Computed values

At the hybrid DFT (HSE06) level, Pt4GeSi (space group P4/mmm) shows a calculated band-gap energy of 0.00 eV.

At the DFT-PBEsol level, Ba2CaZn (space group Cmm2) (remark: doubtful: it relaxed to a cell whose proportions differ from the given one's by over 8%) shows an average DOS within approximately ±0.4 eV of the Fermi level of 1.170 states/eV per atom and a frequency of the highest optical mode at Γ in the computed cell of 148.1 cm⁻¹.

According to SevenNet-l3i5 (machine-learned potential), MgAg2SnSe4 (space group P-42m) has a lowest optical-branch frequency at the BZ center (negative for an imaginary mode) of 21.09 cm⁻¹.

At the rVV10 level, PbCdTe2 (space group P3m1) shows a directional harmonic mean hole mass ⟨1/mh*⟩⁻¹ of 0.575 m_0.

According to TM, C15 YNi2 has an average DOS within approximately ±0.2 eV of the Fermi level of 0.527 states/eV per atom.

According to hybrid DFT (HSE06), ScPt2Sn (space group I4/mmm) has an average DOS within approximately ±0.2 eV of the Fermi level of 0.384 states/eV per atom and an average band velocity magnitude at EF of 7.616 10⁵ m/s.

At the DFT-PBEsol level, Hf2TiSnC4 (space group P3m1) shows a formation enthalpy of -0.01 eV per atom.

At the DFT-PBEsol level, KLaO2 (space group P6_3/mmc) shows a C33 of 101.2 GPa, a C44 of 17.18 GPa, a Poisson's ratio from the Hill-averaged bulk and shear moduli of 0.296, a speed of sound (longitudinal, polycrystalline) of 4.906 km s⁻¹, a polycrystalline transverse sound velocity of 2.639 km s⁻¹ and a Debye temperature from elastic constants of 333.1 K.

At the PET-MAD-S 1.6 (machine-learned potential) level, InGaSc2N4 (space group R3m) shows an atomic volume of 14.0 A^3/atom.

At the hybrid DFT (HSE06) level, Cu2CdSiSeTe3 (space group Cm) (-3% uniaxial strain along [100]) (remark: without LO-TO splitting) shows an ω_max(Γ) of 392 cm⁻¹.

According to MACE-MPA-0 (machine-learned potential), LaYAuZn (space group P4mm) (remark: without LO-TO splitting) has an ω_max(Γ) of 120 cm⁻¹.

According to SOGGA11, CsIrSe2 (space group P6_3/mmc) (on the lattice of CsIrS2) has a calculated direct gap Eg,dir of 1.094 eV.